r²SCAN gives Cu11Zn13 (Pmm2) (no spin) a volume of 12.6 A^3/atom. r2SCAN+rVV10 gives BiSeO2 (P-1) a volume of 17.5 A^3/atom. r2SCAN+rVV10 gives Ge3Se4 (P-3m1) a volume of 23.2 A^3/atom. rev-vdW-DF2 gives Ge2SeS (P21/c) a volume of 21.9 A^3/atom.